First-principles data

PBEsol predicts that CoNiP (P6̄2m) (in the unit cell of RhNiP) has a magnetization M of 0.0 Bohr magnetons per atom.

PBEsol predicts that Hg₂Mg₂Se₃Te (P4̄m2) (remark: doubtful: the gap is so narrow that the bands may be inverted) has an electron effective mass of 0.04 m_0.

r²SCAN predicts that WB2 (R-3m) (remark: without LO-TO splitting) has a highest Γ-point phonon frequency of 919 1/cm.

PBEsol gives Ti3Zn2Sn (P4/mmm) a bulk modulus K of 118 GPa.

r²SCAN predicts that PtZnIn₂ (P6₃/mmc) has a density of states within about 0.2 eV of the Fermi energy of 0.434 states/eV per atom.

r²SCAN gives Ge₂S₃Te (Pm) (remark: doubtful: it includes the strain energy of another functional's geometry) a formation energy per atom of -0.1 eV atom⁻¹.

GFN1-xTB (tight binding) predicts that BeCu₂Cl₄ (I4̄2m) (pressurized to 16 GPa) (remark: doubtful: it relaxed to a cell whose proportions differ from the given one's by over 8%) has an average volume per atom of 15 A^3/atom.

GFN1-xTB (tight binding) predicts that B₅N₄As (Imm2) has an average volume per atom of 7 A^3/atom.